ordered Hf0.5Zr0.5O2 [Pc], N_O–N_O pair, polar orthorhombic phase, Hf and Zr in alternate (001) planes, charge +3, spin 1/2, on the O site with 2 Hf and 1 Zr at a mean 2.11 Å and the O site with 2 Hf and 2 Zr at a mean 2.19 Å, about C1 symmetry, nucleus: O with 2 Zr at 1.97 to 2.15 Å and 1 Hf at 2.09 Å, 3.07 Å from the atom with the most spin / r2SCAN on HSE06 geometries / Voronoi spin population of the atom: 0.028 electrons
monoclinic HfO2, S_O–W_Hf pair, charge -1, spin 3/2, on the O site with 3 Hf at a mean 2.08 Å, about C1 symmetry, nucleus: Hf with 6 O at 2.09 to 2.21 Å and 1 S at 2.40 Å, 4.39 Å from the atom with the most spin / HSE06 / Voronoi spin population of the atom: 0.025 electrons / spin-up minus spin-down s occupation in the atom's PAW sphere: 0.001 electrons / p-orbital spin population in the atom's PAW sphere: 0.001 electrons / d contribution to the site's PAW-sphere spin magnetisation: 0.018 electrons
diamond cubic Si [Fd-3m], In on Si's site next to Se on Si's site, charge 0, spin 1/2, about C3v symmetry, nucleus: Si with 3 Si at 2.34 Å and 1 Se at 2.48 Å, with the most spin, mean of 3 alike / r2SCAN on HSE06 geometries (remark: probably depends on the cell's size) / Voronoi spin population of the atom: 0.123 electrons
α-Al2O3, Ca_Al–Hf_Al pair, charge -1, spin 1/2, about C3 symmetry, nucleus: Hf with 6 O at 2.06 to 2.13 Å, part of the defect and with the most spin / PBEsol on HSE06 geometries / Voronoi spin population of the atom: 0.526 electrons